Compound & Functional & Remark & Vertical height of Cl above the outermost atomic layer of the monolayer, charge state 0 [Å] & Bader charge of the Cl atom in charge state 0 [e] & M_tot (spin only, q = -1) [Bohr magnetons] & Shortest Cl–Se bond length, charge state -1 [Å] & Vertical height of Cl above the outermost atomic layer of the monolayer, charge state -1 [Å] & Bader charge of the Cl atom in charge state -1 [e] \\
\hline
Cl adsorbed on free-standing single-layer 2H-WSe2 with 2% biaxial compressive strain & HSE & such sites, shapes and spins missed their lab check & 2.52 & -0.38 & 0.0 & 3.14 & 2.54 & -0.76 \\